1. Nb3Au (Pm-3n), Pt substituting for Nb, 1 in 24: HSE06 electronic density of states near the Fermi level (within about 0.4 eV) 0.788 states/eV per atom
2. tetragonal GdPtSi (I4_1md): HISS theoretical energy gap 0.0 eV
3. monoclinic Sc2Te3 (P2_1/m), (010) face, 6.1 Å slab: WC ionization potential (IP) 5.1 eV
4. triclinic MoOICl3 (P1): vdW-DF3-opt2 theoretical energy gap 0.4 eV
5. alpha-WO3 (P4/ncc), rhodium replacing tungsten, 25% Rh substitution: TM (remark: doubtful: the moment doesn't fit the electron count, so bands are partly filled on this k-mesh) total magnetic moment per cell 2.04 Bohr magnetons, largest atomic spin magnetic moment 0.789 Bohr magnetons
6. orthorhombic Nb3GaC (Cmcm): r2SCAN average volume per atom 15 Å3/atom
7. tetragonal ordered HgS0.25Se0.25Te0.5 (I-42m), neutral mercury-on-sulfur antisite, supercell size: 32 atoms, reference: pure elements: r2SCAN formation energy 1.7 eV
8. chalcopyrite CdGeAs2 (I-42d), Te substituting for As, 1 in 16: HSE06 (remark: doubtful: it includes the strain energy of another functional's geometry) ΔE_sub 0.9 eV
9. rhombohedral Fe2Co2Ni (R3m), (11-20) face, 4.9 Å slab: PBEsol γ_surf 2.7 J/m²
10. orthorhombic Au6Ag5Cu (Immm), (001) face, 18.2 Å slab: EAM (force field) γ_surf 1.0 J/m²
11. monoclinic Na3Cu2SbO6 (C2/m), bismuth replacing copper, 1 of 6 replaced: PBEsol (remark: not the ground state) total magnetic moment per cell 4 Bohr magnetons, largest atomic spin magnetic moment 0.550 Bohr magnetons
12. tetragonal Ba4MgIn (P4/mmm), (110) face, 6.0 Å slab: r2SCAN work function Φ 2.4 eV
13. orthorhombic Ta2Ti3WMo10 (Pmmm): EAM (force field) average volume per atom 16 Å3/atom
14. monoclinic Zr2VN2 (C2/m): MACE-MPA-0 (machine-learned potential) (remark: without LO-TO splitting) ω_max(Γ) 547 cm-1
15. Ag8Sn3 (C2/m), Ga substituting for Sn (next to 11 Ag and 1 Sn), 1 in 9: PET-OMat-S (machine-learned potential) ΔE_sub 0.0 eV
16. cubic MgScRhPd (F-43m), (110) face, 11.2 Å slab: optB86b-vdW (remark: doubtful: it includes the strain energy of another functional's geometry) γ_surf 1.6 J/m²